[r2SCAN] La2PdGa3Al4 (P-4m2, No. 115): n(Ga 4s) per atom summed over filled states = 1.0, occupied Ga 4s band centre relative to EF = -7.20 eV, n(Ga 4p) per atom summed over filled states = 2.3, occupied Ga 4p band centre relative to EF = -3.23 eV, n(Al 3p) per atom summed over filled states = 2.0, occupied Al 3p band centre relative to EF = -3.50 eV
[r2SCAN] Ni4GaSn (Pmc21, No. 26): n(Ni 3d) per atom summed over filled states = 8.9, occupied Ni 3d band centre relative to EF = -1.84 eV, n(Ga 4s) per atom summed over filled states = 1.3, occupied Ga 4s band centre relative to EF = -7.40 eV, n(Ga 4p) per atom summed over filled states = 2.5, occupied Ga 4p band centre relative to EF = -4.14 eV
[r²SCAN+rVV10] C8H9NO3 (P21, No. 4): n(C 2p) per atom summed over filled states = 2.6, occupied C 2p band center relative to the valence band maximum = -5.16 eV, n(H 1s) per atom summed over filled states = 0.6, occupied H 1s band center relative to the valence band maximum = -5.90 eV, n(O 2p) per atom summed over filled states = 4.7, occupied O 2p band center relative to the valence band maximum = -3.92 eV
[r²SCAN+rVV10] C9H13NO3 (P-1): n(C 2p) per atom summed over filled states = 2.7, occupied C 2p band center relative to the valence band maximum = -4.70 eV, n(H 1s) per atom summed over filled states = 0.7, occupied H 1s band center relative to the valence band maximum = -5.02 eV, n(O 2p) per atom summed over filled states = 4.7, occupied O 2p band center relative to the valence band maximum = -3.38 eV
[r2SCAN] ScCu2Zn2Ga2 (C2/m, No. 12): n(Ga 4s) per atom summed over filled states = 1.4, occupied Ga 4s band centre relative to EF = -6.85 eV, n(Ga 4p) per atom summed over filled states = 3.0, occupied Ga 4p band centre relative to EF = -3.11 eV
[r2SCAN] KPdSn (C2/m, No. 12): n(K 3p) per atom summed over filled states = 6.0, occupied K 3p band centre relative to EF = -15.30 eV, n(Pd 4d) per atom summed over filled states = 9.4, occupied Pd 4d band centre relative to EF = -3.00 eV, n(Sn 5s) per atom summed over filled states = 1.6, occupied Sn 5s band centre relative to EF = -7.25 eV
[r²SCAN+rVV10] C13H18O2S5 (C2/c, No. 15): n(S 3p) per atom summed over filled states = 3.8, occupied S 3p band center relative to the valence band maximum = -3.48 eV
[r2SCAN] chalcopyrite copper indium disulfide: n(Cu 3d) per atom summed over filled states = 9.8, occupied Cu 3d band center relative to the valence band maximum = -1.72 eV, n(In 5s) per atom summed over filled states = 1.0, occupied In 5s band center relative to the valence band maximum = -7.17 eV, n(In 5p) per atom summed over filled states = 1.5, n(S 3p) per atom summed over filled states = 4.8